Computed values

## Ti4GaC2Se (space group P-6m2)
r2SCAN meta-GGA results
unit-cell parameter a: 3.167 Å
cell length c: 12.48 Å

## ordered In0.8Ga0.2Te0.6Se0.4 (space group R-3m), (11-20) slab, 6.3 Å thin film
WC results
calculated Eg: 0.00 eV

## CrSbSe (space group P213), (0 0 1) slab, 9.4 Å thin film
r2SCAN meta-GGA results
electron affinity χ: 4.84 eV

## La4HfAs5 (space group I4), (110) surface, 13.3 Å film
GGA-PBEsol results
calculated Eg: 0.00 eV

## Pt2NiCu3 (space group I41/amd), (0 0 1) slab, 5.5 Å thin film
r2SCAN meta-GGA results
remark: doubtful
net magnetization: 0.22 Bohr magnetons per atom

## LaSc2NO2 (space group P-3m1), neutral interstitial C, supercell of 54 atoms
DFT-LDA results
electronic DOS in a window of about ±0.4 eV centered on the Fermi energy: 0.217 states/eV per atom

## Y2Cu2Ga (space group Immm)
GGA-PBEsol results
electronic DOS in a window of about ±0.2 eV centered on the Fermi energy: 0.792 states/eV per atom
Hill shear modulus: 32.80 GPa
Hill-averaged Young's modulus: 87.45 GPa
Voigt-Reuss-Hill Poisson ratio ν_VRH: 0.333
longitudinal wave speed cL in a polycrystal: 4.475 km s⁻¹
shear sound speed (polycrystalline): 2.239 km s⁻¹

## ScGe, (001) film, about 10 Å thick, with Lu for the outermost Sc
HSE06 hybrid DFT results
work function Φ: 2.60 eV

## Sc2Mn2CSi2 (space group I4/mmm), Nb substituting for Sc, 1 in 10
GGA-PBEsol results
electronic DOS in a window of about ±0.4 eV centered on the Fermi energy: 0.767 states/eV per atom
spin polarisation in the vicinity of the Fermi level: -4.27 %
total spin magnetic moment of the cell: 5.724 μB
maximum local spin moment: 0.607 μB

## Pb2CdSSe2 (space group Imm2), neutral Pb vacancy defect (site 1 of 2), 30-atom cell, μi = μi(pure element)
SevenNet-l3i5 (machine-learned potential) results
defect formation enthalpy ΔHf: 1.28 eV

## YAl2InN4 (space group P2/m)
GGA-PBEsol results
volume: 10.8 Å3/atom

## Rb2PtAs2 (space group C2/c), neutral interstitial Li, supercell of 30 atoms
HSE06 hybrid DFT results
calculated largest eigenvalue gap in the neighborhood of the Fermi level: 0.700 eV
calculated HOMO-LUMO gap: 0.700 eV
total spin magnetic moment of the cell: 1 μB
maximum local spin moment: 0.169 μB

## Zr2InN (space group Cmcm)
PET-OMAD-S (machine-learned potential) results
bulk elastic modulus: 128 GPa

## Zr2AuAl3 (space group R-3m), neutral Au vacancy defect, supercell of 48 atoms
r2SCAN meta-GGA results
avg. 1NN radial relaxation around the defect (+ outward, − inward): -0.084 Å
largest displacement of a host atom: 0.102 Å

## LaPd2Au (space group Pmma)
HISS results
calculated Eg: 0.00 eV

## Cs2UBr6 (cesium hexabromouranate(IV)) (space group Fm-3m), (1 1 1) slab, 19.1 Å thin film
PBEsol+SOC results
remark: doubtful: differences from other cells or methods may come from unequal k-meshes, smearings or other settings
maximum local spin moment: 1.644 μB
maximum magnitude of the site-projected orbital moment: 3.128 μB